Computed values

Q: What does rev-vdW-DF2 on r²SCAN+rVV10 geometries give for one N2 molecule in amorphous GeO2 (at one cell's lowest site, centred 3.13 Å from the nearest atom of the undisturbed glass, closest contact N to O 3.08 Å) (remark: not checked against measurements; a learned potential made the glass)?
A: The ΔE_sol (free gas → dissolved state, negative if exothermic) is -0.25 eV.

Q: What does LAK on r²SCAN geometries give for an O atom (bonded to 2 In and 1 Ga; 2.39 Å from the defect) at interstitial H (charge -1; as H on metal; nearest metals In at 1.8 Å, Ga at 1.9 Å, Ga at 2.3 Å, In at 2.6 Å and Ga at 3.7 Å) in a-InGaZnO (In:Ga:Zn = 3:2:1) (remark: such values missed their lab check; a learned potential made the glass; usually not the lowest form at this charge; includes a lasting rearrangement of the glass)?
A: The ¹⁷O C_Q is 4.04 MHz.

Task: estimate the r2SCAN result for the silicon–magnesium complex (Si(Zn)–Mg(Zn)) in ZnO (charge +2, Cs symmetry, local vibrational mode: the highest of 9 found about its light atoms) (remark: further local modes may be missing).
Answer: fraction of the mode's kinetic energy localized on the defect's Si atom 0.46, kinetic energy distribution (KED) fraction for the more strongly contributing of 2 O atoms located 1.66 Å from the defect Si 0.28, fraction of the mode's kinetic energy on an O atom 1.66 Å from the defect's Si (smaller fraction of 2 such atoms) 0.24 and angle of the mode eigenvector to the crystallographic c axis at the defect's silicon atom 90 degrees

Task: estimate the PBE0-D3(BJ)//ωB97X-D3(BJ) result for the gas-phase reaction Rh(OH)2Cl + H2O → Rh(OH)3 + HCl (remark: the same calculation in ωB97M-V missed its lab check on activation energies; the saddle lies below the separated products).
Answer: ΔH‡(298 K) relative to separated reactants on the singlet surface 49.8 kJ mol⁻¹

Task: estimate the r²SCAN on HSE06 geometries result for a barium atom occupying a zirconium lattice site (Ba(Zr)) in m-ZrO2 (charge -1, spin 1/2, about C1 symmetry, nucleus: Zr with 7 O at 1.99 to 2.36 Å, 2.29 Å from the atom with the most spin) (remark: this charge is never the stable one).
Answer: quadrupole interaction constant eQV_zz/h for zirconium-91 -44.4 MHz and net spin within the atom's Voronoi cell -0.013 electrons

Q: What does PBEsol on rescaled r²SCAN geometries give for (11-20) cleavage of IrAl3 (P6_3/mmc, No. 194) (Na3As-type, cleaved between atomic planes spaced 2.13 Å apart, both surfaces Ir/Al-terminated) (remark: not checked against measurements)?
A: The relaxed work of separation W_sep in the 1×1 surface cell (both surfaces combined) is 2.77 J/m^2, the ideal work of separation W_sep to create two unrelaxed surfaces is 3.21 J/m^2 and the σ_max of the rigid traction–separation curve (estimated at the r²SCAN peak position) is 24.2 GPa.

Task: estimate the optB86b-vdW on r²SCAN geometries result for vacancy-mediated migration of osmium in IrO2 (P4_2/mnm, No. 136) (substituting for Ir, as a complex with a vacant Ir site) (remark: not checked against measurements).
Answer: Eb(solute–vacancy), with Eb > 0 for attraction 0.42 eV

Q: What does r²SCAN+rVV10 give for the band of the bend of CH bonded to two C and Hf (the 7th highest in wavenumber of 7 such; 2 modes per cell) at the reacting site after the step O-H* + Hf(MeCp)2Me(OMe) → O-Hf(MeCp)Me(OMe)* + MeCpH on hydroxylated (101) face of α-cristobalite SiO2 with 4.9 OH nm⁻² present as single silanols (slab model with a cell area of 1.6 nm²) (remark: such values missed their lab check in r2SCAN+rVV10; the product may have lower forms)?
A: The intensity-weighted harmonic frequency ΣI_iω_i/ΣI_i is 824 1/cm and the harmonic frequency ω of the deuterated analog (D for H) is 640 1/cm.